compound	symmetry	system	method	upper cut-off frequency enclosing 50% of the integrated spectral thermal conductivity κ(ω) for 100 nm grains [cm⁻¹]	upper cut-off frequency enclosing 90% of the integrated spectral thermal conductivity κ(ω) for 100 nm grains [cm⁻¹]
half-Heusler LuNiSb	F-43m	at 600 K	r2SCAN meta-GGA	75	149
BaMg₂Bi₂	P-3m1	at 300 K	r2SCAN+rVV10	54	77
CdI2-type magnesium chloride	-	at 300 K	r2SCAN+rVV10	99	187
YCu2O4	C2/c	at 300 K	r2SCAN meta-GGA	101	214
La₄Al₂O₉	P2₁/c	at 600 K	r2SCAN meta-GGA	46	335
Se₂S	C2	at 300 K	r2SCAN+rVV10	45	104
Mg2P2Se6	R-3	at 600 K	r2SCAN+rVV10	50	99
Sr2AuP	P21/m	at 300 K	r2SCAN+rVV10	40	140
Sc₁₁Ge₁₀	I4/mmm	at 600 K	r2SCAN meta-GGA	53	143
WFeSi	F-43m	at 600 K	r2SCAN meta-GGA	116	333
Ag2CdSiSe2S2	C2	at 300 K	r2SCAN meta-GGA	29	99
Y₂Te₂S	Ibam	at 600 K	r2SCAN+rVV10	66	249
ZnPtO₃	R-3	at 300 K	r2SCAN meta-GGA	76	184
BaCa₂O₃	P-3m1	at 300 K	r2SCAN meta-GGA	103	294
Dy2Sn2O7	Fd-3m	at 300 K	r2SCAN meta-GGA	64	266
K₂Mg₂Si₂O₇	P-31m	at 300 K	r2SCAN meta-GGA	141	431